Computed values

## Mg3Zn3S5Se (010) surface [Cm], 5.9 Å thin film
r²SCAN results
CBM depth below vacuum: 2.98 eV

## Zr2SbP [P63/mmc], (11-20) surface, 9.5 Å film
HSE results
density of states N(E) averaged over approximately EF ± 0.2 eV: 0.327 states/eV per atom

## Ta4MoSe10 [Cm], neutral Ta vacancy (site 1 of 4), 45-atom cell
r²SCAN+D3(BJ) results
density of states N(E) averaged over approximately EF ± 0.4 eV: 0.508 states/eV per atom

## Zn2OSe (110) surface [I-42d], 3.6 Å thin film
PBEsol+D3(BJ) results
remark: doubtful: it includes the strain energy of another functional's geometry
γ_surf: 0.74 J/m²

## Mg4Pt2GaGe, (11-20) slab, roughly 11 angstroms thick, using the ordered phase's crystallographic axes, outermost magnesium atoms replaced by silver
HISS results
remark: doubtful
density of states N(E) averaged over approximately EF ± 0.2 eV: 0.392 states/eV per atom

## ZrIBr2 [Amm2], substitutional Se impurity at the Br site (site 1 of 3), substituted fraction x = 1/16
PET-OMat-S+D3(BJ) (machine-learned potential) results
ΔE_sub: 0.66 eV

## Sr3Cu2Fe2As4 [P-3m1], neutral vacant Cu site, supercell size: 33 atoms
r²SCAN results
average outward breathing displacement of the defect's nearest neighbours: 0.041 Å
largest displacement magnitude among host-lattice atoms: 0.115 Å

## WMo4Ge10 [Fmmm]
HSEsol results
calculated Eg: 0.00 eV